Simulation summary

We ran rev-vdW-DF2 on an ordered monolayer of C6H6O (R-OH → RO* + H*, R = phenyl, H* on a surface anion) on bare wurtzite ZnO(10-10) (2.98 molecules per nm², 1 per cell) (remark: this kind of calculation missed its lab check; such changes were mostly too negative) and found that its Φ_coated − Φ_uncoated (step in E_vac at zero band bending) is -0.64 eV. When an ordered monolayer of the phosphonic acid C18H39O3P (R-PO(OH)2 → RPO3* + H2, R = octadecyl) on pristine (111) facet of Ag (4.63 molecules per nm², 1 per cell) is calculated with r2SCAN+rVV10 on rev-vdW-DF2 geometries (remark: this kind of calculation missed its lab check; such changes were mostly too negative), the work function shift ΔΦ on coating is 0.69 eV. We ran optB88-vdW on rev-vdW-DF2 geometries on an ordered monolayer of the thiol C11H24OS (R-SH → RS* + ½ H2, R = 11-hydroxyundecyl) on pristine (111) facet of Ir (4.49 molecules per nm², 2 per cell) (remark: this kind of calculation missed its lab check; such changes were mostly too negative; noisy by about 0.05 eV) and found that its work function shift ΔΦ on coating is -2.31 eV. When an ordered monolayer of the amine C4H11N (R-NH2 → RNH2*, R = butyl) on adsorbate-free NiAl(110) (3.46 molecules per nm², 2 per cell) is calculated with rev-vdW-DF2 (remark: this kind of calculation missed its lab check; such changes were mostly too negative), the work function shift ΔΦ on coating is -2.47 eV. When an ordered monolayer of the phosphonic acid C12H24F3O3P (R-PO(OH)2 → RPO3H* + H*, R = 12,12,12-trifluorododecyl, H* on a surface anion) on adsorbate-free AlN(10-10) (2.59 molecules per nm², 2 per cell) is calculated with BEEF-vdW on rev-vdW-DF2 geometries (remark: this kind of calculation missed its lab check; such changes were mostly too negative; protons moved, so the layer isn't quite the equation's product), the Φ_coated − Φ_uncoated (step in E_vac at zero band bending) is 1.64 eV. When an ordered monolayer of the amine C6H7N (R-NH2 → RNH2*, R = phenyl) on adsorbate-free RuAl(110) (3.99 molecules per nm², 2 per cell) is calculated with BEEF-vdW on rev-vdW-DF2 geometries (remark: this kind of calculation missed its lab check; r2SCAN+rVV10's magnetism here may be an artefact; such changes were mostly too negative), the work function shift ΔΦ on coating is -1.84 eV. We ran BEEF-vdW on rev-vdW-DF2 geometries on an ordered monolayer of the alcohol C10H5F17O (R-OH → RO* + H*, R = 1H,1H,2H,2H-perfluorodecyl, H* on a surface anion) on clean anatase TiO2(101) surface (2.58 molecules per nm², 1 per cell) (remark: this kind of calculation missed its lab check; such changes were mostly too negative; protons moved, so the layer isn't quite the equation's product) and found that its Φ_coated − Φ_uncoated (step in E_vac at zero band bending) is -0.92 eV. When an ordered monolayer of the thiol C4H10S (R-SH → RS* + ½ H2, R = butyl) on bare Ru(10-10) (3.49 molecules per nm², 2 per cell) is calculated with r2SCAN+rVV10 on rev-vdW-DF2 geometries (remark: this kind of calculation missed its lab check; such changes were mostly too negative), the work function shift ΔΦ on coating is -1.33 eV. We ran r2SCAN+rVV10 on rev-vdW-DF2 geometries on an ordered monolayer of the carboxylic acid C5H10O2 (R-COOH → RCOO* + H*, R = butyl, H* on a surface anion) on bare rutile SnO2(110) (2.33 molecules per nm², 1 per cell) (remark: this kind of calculation missed its lab check; sensitive to the slab's thickness; such changes were mostly too negative) and found that its Φ_coated − Φ_uncoated (step in E_vac at zero band bending) is -1.99 eV. We ran BEEF-vdW on rev-vdW-DF2 geometries on an ordered monolayer of the alkyne C10H18 (R-C≡CH → RCC* + ½ H2, R = octyl) on pristine (111) facet of Al (3.63 molecules per nm², 1 per cell) (remark: this kind of calculation missed its lab check; such changes were mostly too negative; a thicker slab binds a little more weakly) and found that its work function shift ΔΦ on coating is -1.17 eV.